K2GeP2 (Ibam, No. 72)
functional: r2SCAN+rVV10
barycentre of the filled part of the P 3p band referenced to the valence band edge E_v: -1.91 eV